According to DFT (PBEsol), Cs2KAlH6 in Fm-3m, cubic has a single-crystal elastic constant C44 of 16.81 GPa, a Poisson's ratio (Voigt–Reuss–Hill average) of 0.206, a polycrystalline longitudinal sound velocity of 3.743 km s⁻¹, a vt (polycrystal) of 2.278 km s⁻¹ and a Debye temperature derived from elastic moduli of 293.5 K.

According to PET-OMAD-S (machine-learned potential), HfVInC in P-3m1, trigonal has a single-crystal elastic constant C44 of 82.48 GPa, a Poisson's ratio (Voigt–Reuss–Hill average) of 0.243, a polycrystalline longitudinal sound velocity of 4.982 km s⁻¹, a vt (polycrystal) of 2.904 km s⁻¹ and a Debye temperature derived from elastic moduli of 387.6 K.

At the SevenNet-l3i5 (machine-learned potential) level, MgBeZn2O4 in I-42m, tetragonal shows a single-crystal elastic constant C44 of 86.21 GPa, a Poisson's ratio (Voigt–Reuss–Hill average) of 0.327, a polycrystalline longitudinal sound velocity of 6.997 km s⁻¹, a vt (polycrystal) of 3.545 km s⁻¹ and a Debye temperature derived from elastic moduli of 536.0 K.

According to DFT (PBEsol), NaLiCuPS4 in I-4 has a single-crystal elastic constant C44 of 24.58 GPa, a highest phonon frequency at q = 0 for the cell used in the calculation of 515.5 cm⁻¹, a Poisson's ratio (Voigt–Reuss–Hill average) of 0.343, a polycrystalline longitudinal sound velocity of 4.772 km s⁻¹, a vt (polycrystal) of 2.334 km s⁻¹ and a Debye temperature derived from elastic moduli of 291.7 K.

At the SevenNet-l3i5+D3(BJ) (machine-learned potential) level, SrSn2N2 in R-3m (remark: doubtful: it relaxed to a cell whose proportions differ from the given one's by over 8%) shows a single-crystal elastic constant C44 of 6.94 GPa and a Poisson's ratio (Voigt–Reuss–Hill average) of 0.384.

According to DFT (PBEsol), wurtzite BeTe in P63mc, hexagonal has a single-crystal elastic constant C44 of 33.33 GPa, a highest phonon frequency at q = 0 for the cell used in the calculation of 509.6 cm⁻¹, a Poisson's ratio (Voigt–Reuss–Hill average) of 0.225, a polycrystalline longitudinal sound velocity of 4.715 km s⁻¹, a vt (polycrystal) of 2.808 km s⁻¹ and a Debye temperature derived from elastic moduli of 329.9 K.

According to HSE06 hybrid DFT, MgPo in F-43m, cubic has a single-crystal elastic constant C44 of 15.64 GPa, a Poisson's ratio (Voigt–Reuss–Hill average) of 0.341, a polycrystalline longitudinal sound velocity of 2.989 km s⁻¹, a vt (polycrystal) of 1.467 km s⁻¹ and a Debye temperature derived from elastic moduli of 147.4 K.

According to DFT (PBEsol), LiTaOsPb in F-43m, cubic has a single-crystal elastic constant C44 of 83.01 GPa, a Poisson's ratio (Voigt–Reuss–Hill average) of 0.337, a polycrystalline longitudinal sound velocity of 4.179 km s⁻¹, a vt (polycrystal) of 2.071 km s⁻¹ and a Debye temperature derived from elastic moduli of 273.5 K.